Li2NbAsO6 in No. 148; PBE; CBM effective mass 0.73 m₀
Li5TaO5 in No. 12, +1.6% strain applied along the [100] axis; PBE (remark: doubtful); CBM effective mass 0.98 m₀
Pb9TiO11 in P4, -1.5% biaxial strain in the (001) plane; PBE+D3(BJ); CBM effective mass 0.50 m₀
SrCaPb2O6 in No. 121; optB88-vdW; CBM effective mass 0.16 m₀
Y2GaAlAs4 in Cm; PBEsol; CBM effective mass 0.09 m₀
ordered In0.5Ga0.5S in No. 186, -1.5% (0001) biaxial strain; r2SCAN+D3(BJ) (remark: doubtful); CBM effective mass 0.49 m₀
PbSi5C6 in No. 157; r2SCAN (remark: doubtful); CBM effective mass 0.81 m₀
In3Se2S in No. 8, -1.5% (001) biaxial strain; PBE+D3(BJ); CBM effective mass 0.11 m₀